Computed values

According to GGA-PBEsol, ordered Cs0.75Na0.25S [Immm] has an E_f of -0.93 eV per atom.
At the r²SCAN level, brookite TiO2 [Pbca] (+1.5% uniaxial strain along [100], other dimensions held) shows an effective mass of electrons of 1.38 m_e. Experimentally, unstrained TiO2 (anatase, I41/amd) has an electron mass of 1 m_e (approximate).
According to MACE-MPA-0 (machine-learned potential), Pb3O2Br2 [C2/m] has an E_f of -1.11 eV per atom. In the lab, Pb3O2Br2 (Pnma) shows a formation enthalpy of -1.0928 eV/atom.
According to SevenNet-0 (machine-learned potential), PdNi2Si2 [I4/mmm] has an elastic stiffness c11 of 150.3 GPa, an elastic stiffness c12 of 218.9 GPa, an elastic stiffness c13 of 171.6 GPa, an elastic stiffness c33 of 237.3 GPa and an elastic stiffness c44 of -31.26 GPa.
According to r²SCAN, inverse perovskite Ca3SnO ((110) in-plane biaxial strain of +0.75%) has a total energy per atom referenced to zero strain of 0.980 meV/atom and a mean in-plane stress (negative in compression) of 1.076 GPa.
At the r²SCAN level, Ag4IrCu3 [C2/m] shows a mean atomic volume of 14.9 A^3/atom.
At the r²SCAN level, Mn7Ni [Pmmm] ((001) in-plane biaxial strain of +3%) (remark: doubtful) shows a mean density of states in a window of roughly ±0.2 eV centred on E_F of 0.973 states/eV per atom, a spin polarisation in the vicinity of the Fermi level of -11.02 % and a maximum atom-resolved spin moment of 2.926 μ_B.
At the r²SCAN level, Ta6S [P-1] shows a Debye temperature (elastic) of 297.8 K.